{"formula": "orthorhombic Y4RhPt3", "sg": "Pmm2", "xc": "r²SCAN", "first-neighbor distance r(Y–Rh) [Å]": 2.81, "shortest Pt–Pt distance [Å]": 2.85, "first-neighbor distance r(Rh–Pt) [Å]": 2.86, "first-neighbor distance r(Y–Pt) [Å]": 2.91}
{"formula": "half-Heusler VRuSb", "xc": "r²SCAN", "first-neighbor distance r(Ru–Sb) [Å]": 2.60, "first-neighbor distance r(V–Ru) [Å]": 2.60}
{"formula": "ZnCo3Fe8O16", "sg": "P-4m2", "xc": "r²SCAN+U", "first-neighbor distance r(Co–O) [Å]": 1.97, "first-neighbor distance r(Zn–O) [Å]": 1.97, "first-neighbor distance r(Fe–O) [Å]": 2.03}
{"formula": "monoclinic Ag2MnCr2S6", "sg": "C2/m", "xc": "r²SCAN", "first-neighbor distance r(Ag–S) [Å]": 2.36, "first-neighbor distance r(Mn–S) [Å]": 2.36, "first-neighbor distance r(Cr–S) [Å]": 2.38}
{"formula": "orthorhombic Mg3AgZn", "sg": "Cmcm", "xc": "r²SCAN", "first-neighbor distance r(Mg–Ag) [Å]": 2.81, "first-neighbor distance r(Mg–Zn) [Å]": 2.83}
{"formula": "Cs2HgF", "sg": "C2/m", "xc": "r²SCAN+rVV10", "first-neighbor distance r(Cs–F) [Å]": 2.82, "shortest Hg–Hg distance [Å]": 2.94}
{"formula": "La3CuAl3Sn2", "sg": "P-62m", "xc": "r²SCAN", "first-neighbor distance r(Cu–Al) [Å]": 2.78, "first-neighbor distance r(La–Cu) [Å]": 2.94, "first-neighbor distance r(Al–Sn) [Å]": 3.08}
{"formula": "trigonal Pd2AuSn2", "sg": "P3m1", "xc": "r²SCAN", "first-neighbor distance r(Pd–Sn) [Å]": 2.62, "first-neighbor distance r(Pd–Au) [Å]": 2.75}